First-principles data

Within DFT (r2SCAN), B2 MnZn (space group Pm-3m) is found to have a formation enthalpy of -0.11 eV per atom.
GaSe, doped with 10^17.45 cm⁻³ Mg, grown at 750 °C with anion share 1 was studied in our DFT code (r2SCAN), where its log10 of the free hole concentration p in cm⁻³ equals 16.95, its solid solubility as log10(atoms/cm³) equals 16.40 and its supersaturation (μ − μ_sat) equals 0.289 eV.
YAlS3 (space group Pnma) was studied in r2SCAN+rVV10, where its formation enthalpy equals -1.83 eV per atom.
Cu2Zn2S3 (space group P3m1, #156) was studied in DFT (r2SCAN), where its formation enthalpy equals -0.51 eV per atom.
aluminum-doped 4H-SiC with a doping concentration of 10^18.5 cm⁻³, grown at 2200 °C and anion share 1 was studied in VASP (PBEsol with hybrid band edges) (remark: in holes, at the solubility limit), where its base-10 logarithm of the doping limit per cm³ equals 18.02.
Within hybrid DFT (HSE06), Ba3Ag4S5 (space group P63/mmc, #194) is found to have a calculated minimum direct band gap of 1.97 eV.
Within the study of a defect (r2SCAN, against HSE06's band edges, with one trapped carrier's self-interaction removed), the point defect N(O) in uranyl bromide (space group Pnma, #62) is found to have a defect formation energy at mid-gap under the most favorable growth conditions of 3.66 eV.
Within RPBE, the (010) surface of Th2Ir2Pb (space group Cmmm) (remark: on the Th side of (010), nearest to Ir) is found to have an Ea(N2(g) dissociative adsorption, RPBE) of 1.15 eV, a RPBE activation energy for N2* dissociation of 1.29 eV, a RPBE transition-state energy for N2 dissociation of 1.15 eV and a DFT-RPBE energy of side-by-side N2 dissociation products of -0.44 eV.